{"compound": "gas-phase oxidative addition Ir(hfac)(CO) + NH3 → IrH(hfac)(NH2)(CO)", "system": "hfac: hexafluoroacetylacetonate", "method": "PBE0-D3(BJ)//ωB97X-D3(BJ)", "remark": "the same calculation in ωB97M-V missed its lab check on transition metals' reaction enthalpies; a species has a lower, rearranged form", "reaction enthalpy at 298 K [kJ/mol]": -139.7}